r2SCAN meta-GGA run on C at the Σ5 (001) twist grain boundary in bcc Mo, interstitial, 2.01 solute atoms per nm² finished: closest C-Mo approach = 2.11 Å, Bader partial charge on the C solute = -1.52 e, additional expansion perpendicular to the boundary plane vs. the clean boundary = 0.09 Å